Mg$_6$GaGe$_2$ in Immm, No. 71 by r²SCAN, with independent particles -> Im(ñ) of the film at 365 nm 4.25, thin-film refractive index (n) at λ = 365 nm 2.85
Ba$_2$CuSi$_2$O$_7$ in P$\bar{4}$2$_1$m, No. 113 by r²SCAN+U with the gap of HSE06, with independent particles -> Im(ñ) of the film at 365 nm 0.00, thin-film refractive index (n) at λ = 365 nm 1.79
Tb3Ir3Ga8 in Immm by r²SCAN, with independent particles -> Im(ñ) of the film at 365 nm 2.78, thin-film refractive index (n) at λ = 365 nm 2.86
CaFe$_4$B$_4$ in P4$_2$/n, No. 86 by r²SCAN, with independent particles -> Im(ñ) of the film at 365 nm 2.53, thin-film refractive index (n) at λ = 365 nm 2.57
AgSn$_2$Te$_3$ in P$\bar{3}$m1, No. 164 by r²SCAN, with independent particles -> Im(ñ) of the film at 365 nm 3.89, thin-film refractive index (n) at λ = 365 nm 1.74
Y3FeAl3Si2 in P-62m by r²SCAN, with independent particles -> Im(ñ) of the film at 365 nm 3.05, thin-film refractive index (n) at λ = 365 nm 2.82
Hf2In4C5 in R-3m by r²SCAN, with independent particles -> Im(ñ) of the film at 365 nm 1.44, thin-film refractive index (n) at λ = 365 nm 3.21
BaPdBi in P$\bar{6}$m2, No. 187 by r²SCAN, with independent particles -> Im(ñ) of the film at 365 nm 1.57, thin-film refractive index (n) at λ = 365 nm 2.66
Bi2NiMnO6 in P21/c by r²SCAN with the gap of HSE06, with independent particles -> Im(ñ) of the film at 365 nm 1.05, thin-film refractive index (n) at λ = 365 nm 3.44
SmTh$_3$N$_4$ in Pm$\bar{3}$m, No. 221 by r²SCAN, with independent particles -> Im(ñ) of the film at 365 nm 0.57, thin-film refractive index (n) at λ = 365 nm 2.30
CaGa in Cmcm, No. 63 by r²SCAN, with independent particles -> Im(ñ) of the film at 365 nm 2.30, thin-film refractive index (n) at λ = 365 nm 1.32
bridgmanite (magnesium metasilicate) in Pnma, No. 62 by r²SCAN with the gap of HSE06, with independent particles -> Im(ñ) of the film at 365 nm 0.00, thin-film refractive index (n) at λ = 365 nm 1.77
Rh$_2$Se$_3$ in Pbcn, No. 60 by r²SCAN, with independent particles -> Im(ñ) of the film at 365 nm 3.02, thin-film refractive index (n) at λ = 365 nm 2.89
NbSb6O12 in R-3 by r²SCAN, with independent particles -> Im(ñ) of the film at 365 nm 0.22, thin-film refractive index (n) at λ = 365 nm 2.73
Heusler Co$_2$FeSi by r²SCAN, with independent particles -> Im(ñ) of the film at 365 nm 2.71, thin-film refractive index (n) at λ = 365 nm 2.59
HfMn$_2$ in P6$_3$/mmc, No. 194 by r²SCAN, with independent particles -> Im(ñ) of the film at 365 nm 2.81, thin-film refractive index (n) at λ = 365 nm 2.47